Calculated properties

Ti(NMe2)4 adsorbed on Si(100)-(2×1), with one NH2 and one H on each dimer, and every NH2 on the same side of the row, intact molecule, surface coverage 0.85 nm^-2
functional: r2SCAN+rVV10
remark: not checked against measurements
adsorption energy, negative when adsorption is favourable: -0.69 eV

SiH3 adsorbed on fluorinated α-Al2O3(0001), with 15.3 bridging F per nm², coverage 0.73 per nm², intact
functional: r2SCAN+rVV10
remark: not checked against measurements
adsorption energy, negative when adsorption is favourable: -0.15 eV